Simulation summary

Formula & System & Theory & Remark & Result \\
\hline
Nb(CH$_{3}$O)$_{5}$ + SiH$_{2}$Cl$_{2}$ → Nb(CH$_{3}$O)$_{4}$Cl + SiH$_{2}$ClOCH$_{3}$ (gas-phase ligand exchange) & - & r2SCAN-D4//ωB97X-D3(BJ) & not checked against measurements & heat of reaction ΔH at 298 K -50.2 kJ mol⁻¹ \\
V–Y pair (neutral atoms, isolated) & lowest electronic state found, relative to the separate atoms & scalar-relativistic CCSD(T) & not checked against measurements & interatomic potential at 1.4 Å 17.23 eV; interatomic potential at 1.5 Å 10.07 eV; interatomic potential at 1.6 Å 5.610 eV; interatomic potential at 2 Å -0.157 eV; interatomic potential at 2.2 Å -0.533 eV \\